DFT-LDA gives tetragonal Sc-Hf-Al compound ScHfAl (P4/nmm) a density of states within about 0.2 eV of the Fermi level of 0.957 states/eV per atom.
mBEEF gives tetragonal strontium palladium phosphide SrPd2P4 (I4/mmm) a density of states within about 0.2 eV of the Fermi level of 0.153 states/eV per atom.